DFT results

Calculations on C2H9N5O7 (P-1, No. 2) with r2SCAN+rVV10 yield a mean Bader charge (C) of 0.76 e, a mean Bader charge (H) of 0.49 e, a mean Bader charge (O) of -0.64 e and a mean Bader charge (N) of -0.29 e.

Calculations on copper zinc tin sulphide (Cu2ZnSnS4) (P-42c, No. 112) with HSE yield a theoretical band gap of 1.29 eV.

With r²SCAN, we obtain for CoYSb (Pnma, No. 62) a magnetisation of 0.19 T and a spin polarisation at Fermi level of 8 %.

Calculations on ZnPdEr (P-62m, No. 189) with r²SCAN yield an interband ε2 (0.5 eV) of 119, an interband ε2 (0.75 eV) of 75, an interband ε2 (1 eV) of 35, an interband ε2 (1.25 eV) of 27, an interband ε2 (1.5 eV) of 18 and an interband ε2 (2 eV) of 11.

Calculations on Rh3MgSr3 (Cmcm, No. 63) with r²SCAN yield an interband ε2 (3 eV) of 11 and an interband ε2 (5 eV) of 3.6.

With r²SCAN, we obtain for Al2NiTi (P4/mmm, No. 123) a nearest neighbours (Ni–Al) of 2.70 Å and a nearest neighbours (Ti–Al) of 2.70 Å.

Calculations on GaZnPdIr (F-43m, No. 216) with r²SCAN yield a volume of 13.9 Å³ per atom.

With r²SCAN, we obtain for YCa5S6 (C2/m, No. 12) an interband ε2 (0.5 eV) of 0.32, an interband ε2 (0.75 eV) of 0.09, an interband ε2 (1 eV) of 0.03, an interband ε2 (1.25 eV) of 0.02, an interband ε2 (1.5 eV) of 0.10 and an interband ε2 (2 eV) of 0.15.

Calculations on Cu5Ni2La4 (P2/m, No. 10) with r²SCAN yield a mean Bader basin volume (La) of 23.1 Å³, a mean Bader basin volume (Ni) of 18.1 Å³ and a mean Bader basin volume (Cu) of 20.7 Å³.

Calculations on Cu2CaSrH6 (C2/c, No. 15) with r²SCAN yield an electron density of states mass of 0.43 m_e, an effective density of conduction states at 300 K of 7.2e+18 per cm³, a distance to the next conduction band of 1.27 eV, a hole mass of 0.65 m_e, a hole density of states mass of 0.97 m_e and an effective density of valence states at 300 K of 2.4e+19 per cm³.

With HSE, we obtain for Sc2Eu3O7 (Cmc21, No. 36) a theoretical band gap of 0.00 eV.

With r²SCAN, we obtain for CrHf2B6 (P6/mmm, No. 191) a colour CIELAB (L*) of 73, a colour CIELAB (a*) of 1, a colour CIELAB (b*) of -1 and a colour CIELAB (C*) of 1.

Calculations on MnZn2Cl6 (C2/c, No. 15) with r2SCAN+U+rVV10 yield an electron effective mass of 0.51 electron masses.

With r²SCAN, we obtain for Sr6Au5 (Immm) an interband ε2 (3 eV) of 4.0 and an interband ε2 (5 eV) of 4.9.

With r²SCAN, we obtain for HfScGe4 (Amm2, No. 38) a reflectance (450 nm) of 52 %, a reflectance (550 nm) of 55 %, a reflectance (633 nm) of 59 % and a reflectance (650 nm) of 60 %.

With r2SCAN+rVV10, we obtain for SnLiCsCl4 (P21/m, No. 11) a volume of 28.3 Å³ per atom.